Computed values

| Compound | Space group | Case | Functional | Energy of cleavage [J m⁻²] |
|---|---|---|---|---|
| NbMoS<sub>4</sub> (niobium molybdenum sulfide) | Cm | sheet, 1-layer slab | LDA | 0.33 |
| TiSnSe2Te2 | P2/m | sheet, 1 layer | rVV10 | 0.44 |
| Hf<sub>2</sub>STe<sub>3</sub> | C2/m | sheet, 1-layer slab | rVV10 | 0.32 |
| TiHfTaSe<sub>6</sub> (titanium hafnium tantalum selenide) | Cm | sheet, 1-layer slab | rVV10 | 0.44 |
| NiSe (nickel selenide) | R-3m | sheet, 4 layers thick | rVV10 | 0.60 |
| AsP<sub>5</sub> | Cm | sheet, 1-layer slab | r²SCAN+D3(BJ) | 0.42 |
| HBiSe<sub>2</sub>O<sub>6</sub> | Cmc2<sub>1</sub> | sheet, 3 layers thick | SevenNet-l3i5+D3(BJ) (machine-learned potential) | 0.16 |
| HgTeCl | P-1 | sheet, 1-layer slab | rVV10 | 0.46 |
| ZrNb<sub>2</sub>Te<sub>6</sub> (zirconium niobium telluride) | C2/m | sheet, 1-layer slab | rVV10 | 0.53 |
| Ta2Te2Se | C2/m | sheet, 2 layers | rVV10 | 0.49 |
| WMoS<sub>2</sub>Se<sub>2</sub> | P2/m | sheet, 2 layers thick | rVV10 | 0.49 |
| WMoS<sub>4</sub> (tungsten molybdenum sulfide) | Cm | sheet, 1-layer slab | r²SCAN+D3(BJ) | 0.45 |